According to PET-OMat-S (machine-learned potential), LiCuInGaTe4 [I-4] has an E_f of -0.45 eV/atom. According to HISS, V5Cu [Cmmm] has a mean density of states in a window of roughly ±0.2 eV centred on EF of 0.556 states/eV per atom. At the optPBE-vdW level, Hf3S3Se2Te [P3m1] shows a theoretical band gap Eg of 0.00 eV. At the DFT (PBEsol) level, BaCdBiF [P4/nmm] (keeping the BaMgBiF lattice) shows a theoretical band gap Eg of 0.19 eV. At the PET-OMAD-S (machine-learned potential) level, TaMo2 [Cmcm] shows an E_f of -0.15 eV/atom. According to HSE06 hybrid DFT, ZrGe2 [Fddd] (on the lattice of TaGe2) (remark: without LO-TO splitting) has a highest Γ-point phonon frequency of 336 cm⁻¹. At the HSE06 hybrid DFT level, BaLaAuS3 [Cmcm] (keeping the BaLaAgS3 lattice) shows an average nearest-neighbor distance ⟨dNN⟩ of 2.693 Å and a mean distance between the gold site and the 4 closest atoms of 2.554 Å. At the DFT (PBEsol) level, KBaAs [F-43m] shows a bulk modulus B0 of 24 GPa.